Calculated properties

HSE12 gives Co2Fe6NiSi3 [Imm2, no. 44] (remark: doubtful: the reference from which the result counts may be unsound) an energy relative to the composition-weighted average of Fe2CoSi and Fe2NiSi in their F-43m forms of -12.31 meV/atom.